Calculated properties

Crystal, System, Functional, Remark, Ionisation energy [eV]
GaS (gallium monosulfide), "sheet, double layer, interlayer rotation 180°, S–S eclipsed across the interface", PBE+D3(BJ), -, 6.1
GeBrI, "sheet, two monolayers stacked with a 180° twist, iodine above germanium", PBE, doubtful, 6.4
MoS2, "sheet, two layers, parallel, S over a hollow", MS2, doubtful, 5.5
WS2 (tungsten disulphide), "sheet, double layer, interlayer rotation 180°, S–S eclipsed across the interface", LDA, -, 5.7